Computed values

β-Ga2O3 in #12, v_Ga–Ca_Ga center, charge -1, spin 1/2, on the Ga site with 4 O at a mean 1.84 Å and the Ga site with 6 O at a mean 2.00 Å, about C1 symmetry, nucleus: Ca with 7 O at 2.16 to 2.83 Å, part of the defect, 2.37 Å from the atom with the most spin by PBEsol on HSE06 geometries (remark: the isotropic part lacks core polarization) => isotropic ⁴³Ca hyperfine coupling a 1.07 MHz, axial ⁴³Ca hyperfine coupling b (A∥ = a + 2b) -0.19 MHz
wurtzite AlN in P63mc, Ca on Al's site next to Ge on Al's site, charge +1, spin 1/2, about C1 symmetry, nucleus: Ca with 5 N at 2.17 to 2.90 Å, part of the defect, 2.21 Å from the atom with the most spin by PBEsol on HSE06 geometries (remark: the isotropic part lacks core polarization) => isotropic ⁴³Ca hyperfine coupling a 4.47 MHz, axial ⁴³Ca hyperfine coupling b (A∥ = a + 2b) -8.63 MHz
cubic Y2O3 in #206, F_O–Ca_Y center, charge +1, spin 1/2, on the Y site with 6 O at a mean 2.28 Å, about C1 symmetry, nucleus: Ca with 5 O at 2.28 to 2.48 Å and 1 F at 2.43 Å, part of the defect, 2.48 Å from the atom with the most spin by HSE06 hybrid DFT (remark: the isotropic part lacks core polarization) => isotropic ⁴³Ca hyperfine coupling a 1.09 MHz, axial ⁴³Ca hyperfine coupling b (A∥ = a + 2b) -0.52 MHz
monoclinic HfO2, Cu_i–Ca_Hf center, charge 0, spin 1/2, about C1 symmetry, nucleus: Ca with 7 O at 2.19 to 2.40 Å and 1 Cu at 2.52 Å, part of the defect, 2.52 Å from the atom with the most spin by r2SCAN on HSE06 geometries (remark: the isotropic part lacks core polarization) => isotropic ⁴³Ca hyperfine coupling a 1.62 MHz, axial ⁴³Ca hyperfine coupling b (A∥ = a + 2b) -0.08 MHz